Task: estimate the transition-state theory on optB88-vdW//r2SCAN+rVV10 result for the reaction Hf(NMe2)4 → HfC8H24N4(H)* (in which the surface's O-H bond parts, with what it took from the surface in brackets; Hf(NMe2)4 = tetrakis(dimethylamido)hafnium) at a full inhibitor layer of chlorotrimethylsilane (bound by SiMe3Cl + H* → SiC3H9* + HCl; 2.5 per nm²) on amorphous HfO₂ with 6.7 OH/nm² (at a gas pressure of 10 Pa, in a 1.19 nm² simulation cell) (remark: not checked against measurements; a product has no bond to the surface, and might desorb; one patch of a glass that a learned potential made; the product can fall back, so it assumes a further step that takes 1 s; with estimated vibrations).
Answer: log₁₀ of the net reaction rate per surface site (s⁻¹) at 150 °C, side reactions ignored -10.8, log₁₀ of the net reaction rate per surface site (s⁻¹) at 250 °C, side reactions ignored -12.7 and log₁₀ of the net reaction rate per surface site (s⁻¹) at 350 °C, side reactions ignored -14.0

Task: estimate the r2SCAN+rVV10//rev-vdW-DF2 result for the reaction Ir(CH3C(O)CC(CH3)O)(C2H4)2* → Ir(C2H4)2* + CH3C(O)CC(CH3)O* on Ir(111) (remark: this method puts whole depositions too far uphill).
Answer: surface reaction energy ΔE, each adsorbate in its own cell -0.58 eV

Task: estimate the DLPNO-CCSD(T)/CBS//B3LYP-D4 plus ωB97M-V/SMD solvation result for the aqueous cleavage of the Si-O bond of Si(OH)3-OSiH3 (a cluster model of SiO2) by acid hydrolysis with H3O⁺ (1 further explicit water, etchant at 1 mol/L, associative path) (remark: this method missed its lab check; in ωB97M-V/SMD it lies below a neighboring minimum, so is no barrier from that side; with so few waters the separated reactants lie too high, so the etchant seems too reactive).
Answer: Gibbs free energy of the first transition state (Si-O bond formation and H transfer) relative to the separated reactants at 25 °C 75.1 kJ/mol and G(TS2) − G(separated reactants) for Si–O bond breaking with H transfer at 25 °C 79.4 kJ/mol

Task: estimate the r2SCAN+rVV10 result for the reaction SiH2Cl2(g) → SiH2Cl* + Cl* (dissociative adsorption) at the two atoms of one dimer (bare Si and bare Si) on hydrogen-covered Si(001)-(2×1) surface, apart from the reaction site, with one tin atom directly underneath that site (2.36 nm² surface cell).
Answer: transition-state interatomic distance of the Si–Si bond made in the reaction 2.98 Å, R(Cl-Si) in the transition-state geometry, new bond 2.38 Å, TS bond length of the Si–Cl bond that is cleaved 2.18 Å and lower bound on ν_imag at the transition state 59 cm^-1

Task: estimate the r2SCAN+rVV10 on rev-vdW-DF2 geometries result for an ordered monolayer of the phosphonic acid C6H6F9O3P (R-PO(OH)2 → RPO3H* + ½ H2, R = 1H,1H,2H,2H-perfluorohexyl) on pristine Cu(111) (molecular coverage 2.6 nm⁻², 1 per periodic cell) (remark: not checked against measurements).
Answer: energy change per molecule on reaction of the gas with the uncoated surface (negative if energy is released) -1.72 eV and bare-substrate work function 4.97 eV

Q: What does HSE06 (partly with r2SCAN force constants) + T-matrix and Boltzmann transport give for interstitial Al in BN (F-43m) (charge +3, no free-carrier scattering) (remark: the same calculation in r2SCAN missed its lab check on dopants that give free carriers; the defect's scattering is probably a little low)?
A: The defect concentration for a 10% reduction in lattice thermal conductivity at 300 K is 2.4e+18 cm⁻³ and the defect concentration for a 50% reduction in lattice thermal conductivity at 300 K is 3.6e+19 cm⁻³.

Q: What does a collision-limit estimate on PBE0-D3(BJ) give for the gas-phase reaction [Ga(vinyl)3]2 → 2 Ga(vinyl)3 (remark: not checked against measurements; the dimer is a loose pair)?
A: The log10 k∞ (s⁻¹), upper bound, 200 °C is 11.7 and the log10 k∞ (s⁻¹), upper bound, 300 °C is 13.0.

Q: What does scalar-relativistic LDA give for an isolated He⁰–Co⁰ atom pair (lowest-energy state found, with respect to the isolated atoms) (remark: not checked against measurements)?
A: The pair interaction energy at an interatomic distance of 0.05 Å is 10720.4 eV, the pair interaction energy at an interatomic distance of 0.07 Å is 6757.9 eV, the pair interaction energy at an interatomic distance of 0.1 Å is 3982.4 eV, the pair interaction energy at an interatomic distance of 0.125 Å is 2799.1 eV, the pair interaction energy at an interatomic distance of 0.15 Å is 2064.9 eV and the pair interaction energy at an interatomic distance of 0.2 Å is 1216.0 eV.

Q: What does ωB97M-V//PBE0-D3(BJ) give for the gas-phase reaction InH2(NiPr2) → InH + HNiPr2 (remark: not checked against measurements)?
A: The one-step enthalpy of the transition state relative to the reactants at 298 K is 205.4 kJ/mol, the one-step free-energy barrier, ΔG‡, at T = 298 K and p = 1 bar is 203 kJ/mol, the one-step free-energy barrier, ΔG‡, at T = 500 K and p = 1 bar is 203 kJ/mol and the one-step free-energy barrier, ΔG‡, at T = 700 K and p = 1 bar is 204 kJ/mol.

Task: estimate the PBE0-D3(BJ) result for gaseous AlMeCl2(CO).
Answer: closest Al-C separation between the central atom and its ligands 1.933 Å, longest Al-C bond length, centre to ligand 2.211 Å, R(Al-Cl), central atom-ligand 2.117 Å, IAO atomic charge at the Al centre 0.96 e and Q_Bader of the central Al 2.38 e

Q: What does LAK + Boltzmann transport with a constant relaxation time give for YNiIn₂ (Cmcm, #63) (crystal structure from r2SCAN, cell edges a, c, b in order of increasing length) (remark: the same calculation in r2SCAN missed its lab check on Hall coefficients for a constant mean free path)?
A: The ordinary RH (B ∥ a, B → 0, 295 K) is 1.43 ×10⁻¹⁰ m³/C, the ordinary RH (B ∥ b, B → 0, 295 K) is 2.79 ×10⁻¹⁰ m³/C, the ordinary weak-field Hall coefficient at 295 K with the field along the c axis (negative for electron-like carriers) is 4.22 ×10⁻¹⁰ m³/C and the ordinary Hall coefficient R0 in the weak-field limit at 295 K, averaged over directions (negative for electron-like carriers) is 2.81 ×10⁻¹⁰ m³/C.

Q: What does r2SCAN+rVV10 give for the reaction Si-N + H2O → Si-OH + H-N of one molecule with one Si-N bond in Si₄O₅N₂ in the amorphous state (one typical site, r(Si–N) = 1.73 Å, CN of attacked Si = 2 O + 2 N, CN of leaving N = 3 Si, θ(Si–N–Si) = 107°, 129° from the reacting bond) (remark: this method missed its lab check on reaction energies; a learned potential made the glass; the attacked bond doesn't fully break)?
A: The energy of reaction from the separated gas molecule and glass, negative when energetically favored is 0.76 eV.

Q: What does r2SCAN-D4//ωB97X-D3(BJ) give for the loss of Cl⁻ from CoH₂Cl on gas-phase electron attachment to leave neutral CoH₂ (remark: not checked against measurements; a ground state's spin is unsure; a species has a lower, rearranged form)?
A: The thermochemical threshold at 0 K is -0.71 eV.

Q: What does r2SCAN with half a core hole give for an O atom (of a hydroxyl; neighbours Ga at 1.95 Å (which has 4 O), Ga at 2.17 Å (5 O), Zn at 2.20 Å (5 O); H at 0.976 Å; 0.98 Å from the defect) at interstitial H (charge +1; as a hydroxyl; nearest metals Ga at 2.4 Å, Ga at 2.6 Å, Zn at 2.6 Å, Zn at 2.9 Å and Ga at 3.0 Å) in low-density non-crystalline InGaZnO₄ (mass density 5.53 g/cm³) (remark: such values missed their lab check; a learned potential made the glass)?
A: The defect-induced shift of the same atom's O K-edge onset is 1.60 eV and the O K-edge absorption centroid shift relative to the same atom without the defect is 0.97 eV.

Task: estimate the DFT-r2SCAN result for an In atom (bonded to 6 O; 3.99 Å from the defect) at an O vacancy (charge +2; the missing O was bonded to 3 In and 1 Zn; nearest metals In at 2.4 Å, In at 2.5 Å, Zn at 2.7 Å, In at 2.9 Å and Zn at 3.1 Å) in amorphous indium gallium zinc oxide with an atomic ratio of In:Ga:Zn = 5:1:6 (remark: such values missed their lab check, which had only other elements; a learned potential made the glass; the sign means little, as η is near 1).
Answer: C_Q(¹¹⁵In) -160 MHz and quadrupolar asymmetry 0.90

Q: What does DD-r2SCAN give for the arsenic-vacancy pair (As_Ge–V_O) in rutile germanium(IV) oxide (charge-state-specific ground-state geometry) (remark: the pair may not be bound; not checked against measurements)?
A: The lowest diagonal component of the elastic dipole tensor in its principal axes, for charge state +3 and a Fermi level at the valence band edge (positive if it swells the crystal) is 2.3 eV, the intermediate principal value of the force dipole tensor (elastic dipole, positive for dilation of the crystal) in the +3 charge state, EF at the valence band top is 6.8 eV and the maximum eigenvalue of the elastic dipole tensor Pij for q = +3 and EF = E_VBM (positive = expansive) is 13.1 eV.

Q: What does DD-PBE0 give for O at an interstitial site in amorphous In-Ga-Zn oxide (In:Ga:Zn = 3:2:1 at. ratio) (at a site where it rests at charge 0 as a peroxide ion, with O bonded to Ga at 1.94 Å, Ga at 2.00 Å, and O bonded to Zn at 1.97 Å, Zn at 2.35 Å, Fermi level at the conduction band minimum, against ½O2) (remark: a learned potential made the glass; not checked against measurements, and a related check on crystals missed; one site in one model)?
A: The E_form, charge state 0 is 1.18 eV and the E_form, charge state -2 is -1.27 eV.

Task: estimate the DD-PBE0 on HSE06 geometries result for an iron interstitial defect in alpha-aluminum(III) oxide (R3̄c, #167) (charge +1, spin 3/2, about Ci symmetry, nucleus: O with 4 Al at 1.88 to 2.04 Å and 1 Fe at 2.08 Å, 2.08 Å from the atom with the most spin, mean of 2 alike).
Answer: ¹⁷O isotropic hyperfine coupling constant -14.6 MHz, oxygen-17 anisotropic hyperfine constant b, defined by A∥ = a + 2b -2.72 MHz, ¹⁷O nuclear quadrupole coupling e²Qq/h 1.79 MHz and spin-up minus spin-down electron count in the atom's Voronoi cell 0.036 electrons

Q: What does PBEsol ΔSCF on r2SCAN+rVV10 geometries give for an N atom (in C8H19N2OW; bonded to C and W; one of 2 alike) of the adsorbed product of the step O-W(NtBu)2(NMe2)* + H2O → O-W(NtBu)2(OH)* + HNMe2 (earlier: W(NtBu)2(NMe2)2 binds at O-H and loses NMe2 as HNMe2) on (101) surface of α-cristobalite SiO₂ with a single-silanol density of 4.9 nm⁻² (surface coverage 0.61 nm⁻²) (remark: not checked against measurements; the product may have lower forms)?
A: The core-level N 1s binding-energy shift (relative to N bonded to C and W in gaseous W(NtBu)2(NMe2)2) is 0.54 eV.

Task: estimate the HSE06 on r2SCAN geometries result for an O atom (bonded to 3 In and 1 Ga at 1.84 to 2.32 Å) (the lower in coupling of 2 such) in amorphous In-Ga-Zn oxide (In:Ga:Zn = 10:1:1) (defect-free, quenched sample 1) (remark: such values missed their lab check; a learned potential made the glass).
Answer: ¹⁷O quadrupolar coupling constant C_Q -2.76 MHz

Task: estimate the DFT (LDA) result for rutile TiO₂ ((101) film strained 25% of the way to the lattice of WO2, space group P21/c, the ideal rutile cell's axes, single domain at 0 K and fixed strain) (remark: the same calculation in r2SCAN+rVV10 missed its lab check; its symmetry isn't settled; undoped rutile TiO2 comes out much too soft).
Answer: minimum principal static relative permittivity 252, intermediate principal static dielectric constant 416 and largest principal component of the total (electronic + ionic) static dielectric tensor 880

Task: estimate the harmonic transition-state theory on RPBE//rev-vdW-DF2 result for the reaction of adsorbed Ti(NH₃)Br₄ to give adsorbed Ti(HBr)(NH₂)Br₃ on a slab of TiN(100) terminated by N/Ti (remark: a bond is so stretched that an adsorbate may be little more than its pieces; further bonds break past the saddle).
Answer: log10 kr (s⁻¹) for the reverse reaction at 300 °C 9.7

Q: What does RPBE on rescaled r2SCAN geometries give for a free-standing 0.68 nm thick (100) film of Mo₃Al (Pm3̄n, #223) (5-layer slab, Al/Mo-terminated on both sides) (remark: this method missed its lab check on elements' work functions)?
A: The work function Φ is 4.46 eV.

Task: estimate the binary-encounter-Bethe (BEB) theory on Hartree-Fock orbitals with an ωB97M-V threshold result for gaseous GaCl3(PH3) (name: trichloro(phosphine)gallium) (remark: not checked against measurements).
Answer: maximum of the total ionization cross section σ_ion(E) for electron collisions 16.1 Å² and electron energy at which the ionization cross section peaks 70 eV

Task: estimate the r2SCAN+rVV10 result for sphalerite-structure GaN:(Zn,Ta) with 16.7 at.% Zn and 8.33 at.% Ta relative to all cations (zero external stress, random alloy modelled by one Ga₃₆Zn₈Ta₄N₄₈ SQS).
Answer: mean qB(Ga) 1.65 e, mean qB(Ta) 2.48 e, mean qB(Zn) 1.10 e and mean qB(N) -1.63 e

Q: What does transition-state theory on rev-vdW-DF2//r2SCAN+rVV10 (no better than guessing on published processes) give for the initial uptake of (2,4-dimethylpentadienyl)(ethylcyclopentadienyl)ruthenium after the inhibitor ethanol (100 Pa; a full layer wherever it stays) on clean TiN(100) vs. amorphous Si₃N₄ (4.3 NH₂/nm², 4.3 NH/nm²) (precursor supplied at 10 Pa) (remark: this method missed its lab check on sticking probabilities; first steps on ideal surfaces, not a film's selectivity; one patch of a glass that a learned potential made; the slab has a lower form; this approach missed its lab check on selectivity; uptake on Si3N4 is rough; uptake on TiN(100) is rough)?
A: The decades of uptake selectivity, TiN(100) over Si₃N₄, at 250 °C is -50.9 and the decades of uptake selectivity, TiN(100) over Si₃N₄, at 350 °C is -43.7.

Q: What does rev-vdW-DF2 give for the reaction Mo(HCl)(NH2)Cl2* → Mo(NH2)Cl2* + HCl* on Mo/N-terminated β-Mo2N(001) (remark: the barrier may be far too high, as the path may not begin at the reactant's lowest pose; further bonds break past the saddle)?
A: The stretched Mo-Cl bond length in the TS geometry (bond breaking) is 3.44 Å, the absolute value of the transition-state imaginary frequency, frozen slab is 62 cm^-1, the net charge on the adsorbate at the saddle point (Bader partitioning) is -0.84 e and the ΔZPE‡ (forward) is -0.02 eV.

Q: What does RPBE//rev-vdW-DF2 give for the reaction AlH(iPr-amd)* → Al(iPr-amd)* + H* on Al/Co-terminated CoAl(110) (iPr-amd: N,N'-diisopropylacetamidinate) (remark: the program warned about an electronic state)?
A: The Ea from the adsorbed reactant is 0.05 eV.

Task: estimate the RPBE//r2SCAN+rVV10 result for the reaction Mo(MeCp)(CO)2(NO) → C8H6MoNO3* + H* (by C-H scission; Mo(MeCp)(CO)2(NO) = dicarbonyl(methylcyclopentadienyl)(nitrosyl)molybdenum) on bare Co(0001) (0.84 nm² cell) (remark: r2SCAN+rVV10 missed its lab check on barriers; other bonds change too).
Answer: activation energy from the adsorbed state 1.65 eV and energy of the transition state with respect to the separated reactants 1.32 eV

Q: What does DFT-PBEsol give for aluminum hopping between interstitial positions in 3C-carborundum (F4̄3m, #216) (path: the lowest for long-range travel, charge +3) (remark: not checked against measurements)?
A: The migration energy is 2.85 eV, the migration volume ΔVm = ∂Em/∂P is 1.6 Å³, the strain derivative of the migration barrier for biaxial strain in the (001) plane (tensile positive) is -29 meV/%, the lower limit over orientations of the slope of hopping barrier versus tensile strain, uniaxial loading along [110] is -57 meV/% and the max. dE_m/dε over orientations (uniaxial stress ∥ [110], tensile ε > 0) is 27 meV/%.

Q: What does r2SCAN with HSE06 band edges give for a substitutional silver impurity at the zirconium site in ferroelectric orthorhombic zirconium(IV) oxide (remark: less sure for a partly filled d or f shell; the host's gap may be too narrow)?
A: The trap level Et − Ev (+1/0) is 0.78 eV, the trap depth Ec − Et (+1/0) is 4.72 eV, the trap level Et − Ev (0/−1) is 1.30 eV, the trap depth Ec − Et (0/−1) is 4.20 eV, the trap level Et − Ev (−1/−2) is 2.02 eV and the trap depth Ec − Et (−1/−2) is 3.48 eV.

Task: estimate the r2SCAN+rVV10 result for trisilylamine adsorbed on bare cubic TaN(100), distorted (molecular adsorbate, areal density 0.65 nm⁻²) (remark: the thin slab distorts; the surface is metastable, as it has a lower form; at best metastable, as a reacted form is lower in r2SCAN+rVV10; a bond of the surface opens).
Answer: Q_Bader(adsorbate), net 0.33 e and Φ(with adsorbate) − Φ(without adsorbate) 0.16 eV